Computed values

When anatase TiO2 co-doped with 1 N and 1 F on O sites per 8 formula units (lowest arrangement found, stress-free, space group Cmm2, the ideal anatase cell's axes a ≤ b) is calculated with DFT (LDA) (remark: not checked against measurements; includes local shifts around the defects), the site-averaged Ti polar displacement δa is 0.000 Å, the mean Ti polar displacement along the b axis is 0.000 Å, the site-averaged Ti polar displacement δc is 0.021 Å and the ionic polarization P_ion (nominal charges) is 3.8 μC/cm². We ran r2SCAN+rVV10 on C_ad on free-standing ML 2H-MoSe2 (remark: a further charge may be stable) and found that its most stable charge state for EF at midgap is 0.00 e. When Cl substituting for Al at the coincidence interface of Al-terminated θ-CuAl2(001) with O-terminated α-quartz SiO2(0001) (one solute atom per 1.08 nm², matched at 3:5 surface cells, rotated by 15°, SiO2 strained by 3.5% and -0.4%) is calculated with DFT (PBEsol) (remark: not checked against measurements; an idealized interface, with no sites tried inside the SiO2; the partner has distorted; the solute relaxes over 1 Å off that site), the energy change on moving the solute from a substitutional site in bulk CuAl2 to the most stable segregation site is -2.76 eV. When gaseous BH(NHMe) (name: hydrido(methylamido)boron) is calculated with ωB97M-V//ωB97X-D3(BJ) (remark: not checked against measurements), the electron affinity (adiabatic) is 0.00 eV. We ran DFT (r2SCAN) on WSi2 (I4/mmm) (C11b structure, in compression along [100], other stresses relaxed) and found that its lateral strain ε_lat normal to the plane containing the load axis and [010] at 0.8% longitudinal compressive strain is 0.1 %, its lateral strain ε_lat normal to the plane containing the load axis and [010] at 2% longitudinal compressive strain is 0.3 %, its lateral strain ε_lat normal to the plane containing the load axis and [010] at 4% longitudinal compressive strain is 0.6 %, its lateral strain ε_lat normal to the plane containing the load axis and [010] at 6% longitudinal compressive strain is 0.9 %, its lateral strain ε_lat normal to the plane containing the load axis and [010] at 8% longitudinal compressive strain is 1.3 % and its lateral strain ε_lat normal to the plane containing the load axis and [010] at 10% longitudinal compressive strain is 1.8 %. We ran r2SCAN+rVV10 on the etch step (*Ge)(*GeH)GeF2 + HF(g) + H2O(g) → (*Ge)GeF3 + *GeH2 + H2O(g) (HF breaking the Ge-Ge chain bond, with H2O as the proton's relay; once the site has reacted with 1 HF) on Ge(110) surface with each topmost Ge atom bonded to one H atom (1.36 nm² slab model) and found that its Ge-F distance at the transition state (a bond that the reaction forms) is 1.83 Å, its O-H distance at the transition state (a bond that the reaction forms) is 1.02 Å, its Ge-H distance at the transition state (a bond that the reaction forms) is 1.93 Å, its fluorine–hydrogen separation in the transition state for the bond that breaks is 1.49 Å, its oxygen–hydrogen separation in the transition state for the bond that breaks is 1.14 Å and its scissile Ge–Ge bond length in the transition-state geometry is 3.13 Å. When anatase TiO2 co-doped with 4 Ga and 4 Ta on Ti sites per 8 formula units (lowest-energy configuration found, relaxed to zero stress, space group P2/c, parent anatase axes with a ≤ b) is calculated with DFT (LDA) (remark: the same calculation in PBEsol on the r2SCAN+rVV10 structure missed its lab check), the high-frequency dielectric constant along a is 4.47, the ε∞ along b is 4.47 and the high-frequency dielectric constant along c is 4.50. When the reaction cyclo[C(CH2CH3)CH(O)CHCHCHCH]* → cyclo[C(CH2CH2)CH(O)CHCHCHCH]* + H* on Ru(10-11) is calculated with RPBE//rev-vdW-DF2 (remark: not checked against measurements), the ΔE_rxn (species adsorbed separately) is 0.04 eV. When an O atom (bonded to 1 Si at 1.60 Å and 1 Hf at 1.96 Å with an angle of 131°; 5.5 Å from the defect's centre; 0.6 Å into the amorphous SiO2 from the interface) at interstitial H (charge -1; 0.8 Å into the amorphous SiO2 from the interface) in a stack of m-HfO2(001)/a-SiO2 heterostructure is calculated with HSE06 ΔSCF (remark: atoms' shifts narrowly missed their lab check; one small model of the interface; includes this model's interface dipole), the O 1s core-level shift relative to the mean binding energy inside the defect-free monoclinic HfO2 is -0.34 eV. We ran DFT (r2SCAN) on a Zn atom (bonded to 4 O; 3.15 Å from the defect) at interstitial H (charge +1; as a hydroxyl; nearest metals In at 2.5 Å, Zn at 2.6 Å, Zn at 2.8 Å, Ga at 2.9 Å and Zn at 3.2 Å) in InGaZnO4 in a low-density amorphous state at 5.53 g/cm³ (remark: not checked against measurements; a learned potential made the glass; without the cell's charged background, about 0.2 eV higher per unit of positive charge; with the core hole its sign may differ) and found that its initial-state zinc 1s core-electron binding energy minus its mean value in the film without defects is -0.13 eV and its Zn 1s binding energy shift without final-state effects, relative to the same atom in the absence of the defect is -0.11 eV. We ran hybrid DFT (HSE06) on CuPSiZr (P4/nmm) (relaxed using the r2SCAN functional) and found that its ballistic-limit conductance per cross-sectional area, current crossing the (001) plane is 0.135 ×10¹⁵ S/m², its ballistic-limit conductance per cross-sectional area, current crossing the (100) plane is 0.270 ×10¹⁵ S/m², its ballistic-limit conductance per cross-sectional area, current crossing the (110) plane is 0.238 ×10¹⁵ S/m², its ballistic-limit conductance per cross-sectional area, current crossing the (101) plane is 0.258 ×10¹⁵ S/m² and its ballistic-limit conductance per cross-sectional area, current crossing the (111) plane is 0.233 ×10¹⁵ S/m². When an O dangling bond (backed by one Si) near the interface of SiO2 on the polar faces of 4H-SiC (depth 3.3 Å in a-SiO2 from interface 1, on Si-face 4H-SiC (0001)) is calculated with TASK (remark: one site in one model; shallow levels aren't counted), the stable charge state at the VBM of 4H-SiC is 0.00 e and the stable charge state at the CBM of 4H-SiC is -1 e. When Zr(NMe2)4 adsorbed on Si(100)-(2×1), with one OH and one H on each dimer, and every OH on the same side of the row (coverage 0.85 per nm², reacted: ZrC8H25N4 (with H from the surface, on O)) is calculated with HSE06-D3//r2SCAN+rVV10 (remark: not checked against measurements; other products may be lower), the reactive adsorption energy relative to the gas-phase molecule (negative = exothermic) is -2.83 eV. We ran transition-state theory on HSE06-D3(BJ)//r2SCAN+rVV10 on the reaction MoO2Cl* + H2 → MoHOCl(OH)* on hydroxylated monoclinic ZrO2(-111), with 4.5 bridging OH per nm², carrying the product of O-H* + MoO2Cl2 → O-MoO2Cl* + HCl (in-plane cell area 1.33 nm², pressure of the gas 10 Pa) (remark: not checked against measurements; the precursor's own reaction is doubtful; with estimated vibrations) and found that its decadic logarithm of the rate coefficient in s⁻¹ for reaction out of the adsorbed state at 250 °C is -4.5. We ran r2SCAN on r2SCAN+rVV10 geometries on Ta_Ga at the 180° (21-30) domain wall in wurtzite GaN (stepped IDB* (a kink each 2½ cells), propagating through movement of those kinks, net defect charge +2, one defect in each 87 Å² of wall) (remark: not checked against measurements) and found that its barrier to domain-wall motion in the defect-free reference, same wall area is 1.135 eV. When Zn_i in α-aluminum fluoride is calculated with DFT (r2SCAN) (remark: the spin is unsure; a lower state may be missing), the number of unpaired spins in charge state +2 is 0.0, the number of unpaired spins in charge state +1 is 1, the number of unpaired spins in charge state 0 is 0.0 and the m_loc(Zn), q = +1, PAW-sphere projection is 0.49 μB. We ran LAK on r2SCAN geometries on F-43m GaAs containing 8.1×10²⁰ cm⁻³ of Si_Ga defects (3.7% of Ga sites) (neutral dopants in a periodic supercell, undoped r2SCAN lattice parameters, without SOC) (remark: the same calculation in HSE06 missed its lab check; the sampled k-points may miss some valleys) and found that its shift of the absorption edge to higher energy in the dopant-free host with the same number of extra electrons in jellium is 0.651 eV, its optical effective mass m*_opt of the dopant-free host with as many extra electrons and a uniform neutralizing background is 0.217 m_0 and its unscreened plasma energy Ep of the undoped host with an equal conduction-electron density on a uniform positive background is 2.27 eV. When gaseous MgCl(OEt) is calculated with PBE0-D3(BJ), the d(Mg-Cl), centre to ligand is 2.176 Å, the d(Mg-O), centre to ligand is 1.751 Å, the IAO charge on the central Mg is 1.68 e and the QTAIM atomic charge q(Mg) at the central atom is 1.73 e. We ran PBEsol (partly with r2SCAN force constants) + T-matrix on In on C's site in C (Fd-3m) (charge -1) (remark: not checked against measurements; from a small supercell, whose images affect the defect strongly) and found that its ν_res for phonon scattering is 6.1 THz. When W_2 on single-layer MoTe2 (most stable structure located, not reacted with the substrate) is calculated with HSE06+D3(BJ)//r2SCAN+rVV10 (remark: the same calculation in r2SCAN+rVV10 missed its lab check; an atom lies within the surface; includes the cost of raising sunken adatoms to the surface; rests on an intact structure that is metastable against reacting with the surface), the island binding energy per atom with respect to well-separated adatoms (> 0 if bound) is -2.61 eV and the adatom detachment energy (one atom, final state an isolated adatom) is -5.21 eV. When an O atom (bonded to C, and to Ru of the surface; O-C 1.24 Å, O-surface Ru 2.17 Å; one of 3 alike) of intact adsorbed W(CO)6 on clean RuAl(110) surface (θ = 1.00 nm⁻²) is calculated with r2SCAN ΔSCF on r2SCAN+rVV10 geometries (remark: its lab check passed, but had no case like this; at best metastable, as a reacted form is lower), the binding energy of the O 1s photoemission line (zero at the Fermi level, calibrated using one measured line) is 530.90 eV. When the gas-phase insertion SiH2Cl2 + SiCl2 → SiH2ClSiCl3 is calculated with ωB97M-V//ωB97X-D3(BJ) (remark: this method missed its lab check on activation energies), the activation enthalpy at 298 K relative to the separated reactants on the singlet surface is 46.2 kJ mol⁻¹. We ran rev-vdW-DF2//r2SCAN+rVV10 on an inhibitor layer of (dimethylamino)dimethyl(3,3,3-trifluoropropyl)silane (bound by SiMe2(C2H4CF3)(NMe2) + H* → SiC5H10F3* + C2H7N) on a-SiO2 slab with 4.1 surface OH per nm² (slab cell with a surface area of 1.45 nm²) (remark: r2SCAN+rVV10 missed its lab check on layers' densities and losses; one patch of a glass that a learned potential made; the slab has a lower form) and found that its saturation density of molecules, until sites are exhausted or further molecules bind over 0.5 eV more weakly than the first is 2.1 molecules per nm². We ran r2SCAN+rVV10 on the 180° domain wall on (11-20) in wurtzite InN (the armchair inversion boundary) (remark: not checked against measurements; one structure has almost no gap; small changes of the gap are unreliable) and found that its computed bandgap (of a single domain, on the supercell's k-mesh) is 0.07 eV, its computed bandgap (with the walls, on the supercell's k-mesh) is 0.09 eV, its valence band maximum referenced to the monodomain VBM is 0.00 eV and its CBM relative to the single-domain CBM is 0.03 eV. When antipolar Pbca-Hf0.5Zr0.5O2 with 6.25% of the host cations replaced by yttrium and 1.56% of the oxygen sites left vacant to compensate (Hf15Zr15Y2O63 SQS supercell, one configuration, matched to the polar phase's (001) plane at -3% biaxial strain, own lowest-energy orientation) is calculated with DFT (PBEsol) (remark: not checked against measurements), the ΔE relative to the polar Pca2_1 film is -79.8 meV per formula unit. When C_N–P_Si in beta-silicon nitride (net charge 0, at the N lattice position having 3 Si atoms 1.73 to 1.74 Å away) is calculated with DFT (r2SCAN) (remark: such values missed their lab check), the initial-state chemical shift of the silicon 2p binding energy for one atom 3.0 Å from the centre of the defect, referenced to the perfect lattice is 0.19 eV, the initial-state chemical shift of the nitrogen 1s binding energy for one atom 3.1 Å from the centre of the defect, referenced to the perfect lattice is -0.18 eV, the initial-state chemical shift of the silicon 2p binding energy for one atom 3.2 Å from the centre of the defect, referenced to the perfect lattice is 0.19 eV, the initial-state chemical shift of the nitrogen 1s binding energy for one atom 3.3 Å from the centre of the defect, referenced to the perfect lattice is -0.20 eV, the initial-state chemical shift of the silicon 2p binding energy for one atom 3.5 Å from the centre of the defect, referenced to the perfect lattice is 0.19 eV and the initial-state chemical shift of the nitrogen 1s binding energy for one atom 3.6 Å from the centre of the defect, referenced to the perfect lattice is -0.17 eV. We ran DFT (r2SCAN) on migration of the N_O–V_O pair in hafnium oxide (Pca2_1) (path: the lowest for long-range travel along one line, charge -1) (remark: a change of spin could lower the barrier; a rival form or path lies close; not checked against measurements) and found that its lowest eigenvalue of the saddle-point elastic dipole tensor relative to the orientation-averaged ground state (positive for lattice expansion) is -4.2 eV, its intermediate principal component of the activation elastic dipole, saddle point minus orientation-averaged ground state (positive if it expands the crystal) is 1.9 eV and its maximum eigenvalue of the elastic dipole difference P_saddle − ⟨Pgs⟩, with ⟨ ⟩ the average over orientations (positive = expansive) is 13.3 eV. When BiLa2N (P4/nmm) (relaxed using the r2SCAN functional) is calculated with LAK (remark: without dispersion, so weakly bound layers or chains may lie too far apart; its Fermi surface is small, so slight doping could change this greatly; it has a gap, or nearly one, in some functional, so may be no metal), the ballistic-limit conductance per cross-sectional area, current crossing the (001) plane is 0.0112 ×10¹⁵ S/m², the ballistic-limit conductance per cross-sectional area, current crossing the (100) plane is 0.0131 ×10¹⁵ S/m², the ballistic-limit conductance per cross-sectional area, current crossing the (110) plane is 0.0141 ×10¹⁵ S/m², the ballistic-limit conductance per cross-sectional area, current crossing the (101) plane is 0.0142 ×10¹⁵ S/m² and the ballistic-limit conductance per cross-sectional area, current crossing the (111) plane is 0.0148 ×10¹⁵ S/m². We ran PBE0-D3(BJ)//ωB97X-D3(BJ) on the gas-phase dissociative electron attachment e⁻ + MoMe3 → MoMe2 + CH3⁻ (remark: not checked against measurements) and found that its thermodynamic threshold energy at 0 K is 2.52 eV. When Cu substituting for Zr in free-standing monolayer 1T-ZrS2 is calculated with r2SCAN+rVV10 + spin-orbit coupling (remark: such values missed their lab check), the (0/-1) level relative to the valence band maximum is 0.55 eV, the (0/-1) level's depth below the conduction band minimum is 0.95 eV, the ε(0/-1) − E_vac is -6.21 eV, the (-1/-2) level relative to the valence band maximum is 1.23 eV, the (-1/-2) level's depth below the conduction band minimum is 0.27 eV and the ε(-1/-2) − E_vac is -5.53 eV. We ran HSE06 on r2SCAN geometries on an O atom (bonded to 2 Ga and 1 Zn; 3.88 Å from the defect) at interstitial H (charge +1; as a hydroxyl; nearest metals Zn at 2.4 Å, In at 2.6 Å, Ga at 2.6 Å, In at 2.8 Å and In at 3.1 Å) in amorphous InGaZnO_x (In/Ga/Zn molar ratio 5/1/3) (remark: such values missed their lab check; a learned potential made the glass) and found that its ¹⁷O QCC (C_Q) is 4.67 MHz. When an O atom (neighbours Ga at 1.87 Å (which has 4 O), Ga at 1.89 Å (3 O), Ga at 1.93 Å (4 O); 2.81 Å from the defect) at an O vacancy (charge +1; the missing O was bonded to 2 Ga and 1 Zn; nearest metals Ga at 1.8 Å, Zn at 2.1 Å, Ga at 2.6 Å, Zn at 3.2 Å and Ga at 3.5 Å) in a-Ga-Zn-O (cation ratio Ga:Zn = 1:1) is calculated with LAK on r2SCAN geometries (remark: not checked against measurements; a learned potential made the glass; this form is never the stable one in HSE06), the oxygen-17 isotropic hyperfine coupling (HFC) is -60.3 MHz, the principal ¹⁷O HFCC (smallest in magnitude) is -51.8 MHz, the principal value of A(¹⁷O) with the second-largest magnitude is -51.9 MHz and the principal ¹⁷O HFCC (largest in magnitude) is -77.2 MHz.